DFT results

With HSEsol, we obtain for AgZn2GaO4 [I-42m] a computed band gap Eg of 1.50 eV.
Calculations on tetragonal Cu2MnCl4 [I-4, #82] with PBEsol (remark: doubtful: two programs disagree under PBEsol) yield a computed band gap Eg of 1.35 eV.
Calculations on triclinic MnC18N5H16O4 [P-1, #2] (under uniaxial strain of +3% in the [001] direction) with HSE06 yield a computed band gap Eg of 2.81 eV.
With GW (G₀W₀@r²SCAN), we obtain for LaAgOSe [P4/nmm] a computed band gap Eg of 2.33 eV.